DFT-LDA run on antipolar o-Hf0.25Zr0.75O2 (Pbca) with 12.5% Al cation substitution compensated by 3.12% vacancies on the O sublattice, fully relaxed, single Zr21Hf7Al4O62 SQS (remark: not checked against measurements) finished: shortest cell edge in the pseudocubic setting = 4.959 Å, intermediate axis length of the pseudocubic unit cell = 4.999 Å, longest pseudocubic axis = 5.121 Å
DFT (PBEsol) run on yttrium at the Σ5 (001) twist grain boundary in body-centered cubic molybdenum, solute coverage of one atom per 0.99 nm² (remark: the same calculation in r2SCAN missed its lab check) finished: energy change on moving the solute from a substitutional site in bulk Mo to the most stable segregation site = -1.08 eV
r2SCAN+rVV10 run on H-covered Si(110) surface, apart from the reacting sites, reaction SiH3Cl(g) → SiH3* + Cl* (dissociative adsorption) at two top atoms that face each other across a trough (bare Si and bare Si), lateral cell area of 1.25 nm² finished: d(Si–Si) at the TS (bond formed) = 2.88 Å, d(Cl–Si) at the TS (bond formed) = 2.73 Å, TS bond length of the Si–Cl bond that is cleaved = 2.20 Å, lower limit of the transition-state imaginary frequency = 358 cm-1
r2SCAN+rVV10 run on (100) ScF3 at the fivefold site, reaction Sc(CF3COO)* + 2 F* → Sc vacancy + ScF2(CF3COO)(g) at a top Sc atom (originally bonded to 5 F), A = 1.62 nm² per surface cell (remark: not checked against measurements; includes a rearrangement of the surface; the vacancy's form may be peculiar to r2SCAN+rVV10) finished: energy cost of releasing the etch product from the surface into the gas phase = 5.80 eV
r2SCAN+rVV10 run on Si0.5Ge0.5(100), with OH on each dimer's Si and H on its Ge, on alternate sides of the row, band of the rock of CH3 bonded to N (the 2nd highest in wavenumber of 3 such; 3 modes per cell) at the reacting site after the step O-H* + Hf(NMe2)4 → O-Hf(NMe2)3* + HNMe2, 1.2 nm² cell (remark: one random arrangement of the alloy; the product may have lower forms) finished: mean harmonic wavenumber weighted by IR intensity = 1148 cm-1, harmonic frequency of the deuterated isotopologue (D replacing H) = 923 cm-1
HSE06 hybrid DFT run on h-boron nitride (#194), antisite boron on the nitrogen sublattice, total spin moment of 1 μB in the -1 charge state and 0 μB in the -2 charge state (remark: one vibration describes it poorly; such values missed their lab check) finished: mean number of phonons emitted (Huang–Rhys factor) on relaxing in charge state -1 from the charge -2 geometry = 29, energy of the effective phonon mode at charge -1, 1D configuration coordinate for the -1/-2 transition = 38 meV, mean number of phonons emitted (Huang–Rhys factor) on relaxing in charge state -2 from the charge -1 geometry = 13, energy of the effective phonon mode at charge -2, 1D configuration coordinate for the -1/-2 transition = 63 meV, photoluminescence linewidth at 0 K for recombination of a valence-band hole with the defect in charge state -2 = 0.54 eV
HSE06 hybrid DFT run on Si dangling bond (backed by three O) with As in place of the Si near the interface of SiO2 on Si(110), in the amorphous SiO2, 4.3 Å away from interface 2 (remark: one site in one model; not checked against measurements) finished: passivation reaction energy (negative if exothermic) exchanging atoms with grey As and Si (Fermi level at mid-gap of Si) = 1.99 eV
r2SCAN meta-GGA run on β-Ga2O3 (C2/m), interstitial H next to interstitial O, net spin 1 μB at charge 0 and 0 μB at charge -1, in a metastable form at charge 0 (remark: one charge is never the lowest (negative U); the host also self-traps holes; from an extrapolated curve; such barriers missed their lab check, and real ones can be far lower) finished: classical thermal barrier for hole capture from the 1D configuration-coordinate model, starting charge state -1 = 0.00 eV